Calculated properties

Formula, Space group, Case, Theory, Remark, Result
monoclinic zirconium dioxide, -, "Ir on the Zr site, charge -2, spin 1/2, about C1 symmetry, nucleus: Zr with 7 O at 2.05 to 2.34 Å, 3.63 Å from the atom with the most spin", DD-PBE0 on HSE06 geometries, "not checked against measurements; this charge is never the stable one; the sign means little, as η is near 1", e²qQ/h (⁹¹Zr) 28.6 MHz
HfZrO4, Pc, "Al on Zr's site next to La on Hf's site, polar orthorhombic phase, Hf and Zr in alternate (001) planes, charge -1, spin 1/2, about C1 symmetry, nucleus: Zr with 7 O at 2.02 to 2.36 Å, 3.66 Å from the atom with the most spin", DD-PBE0 on HSE06 geometries, this charge is never the stable one, e²qQ/h (⁹¹Zr) -28.6 MHz; N↑ − N↓ in the atom's Voronoi cell -0.001 electrons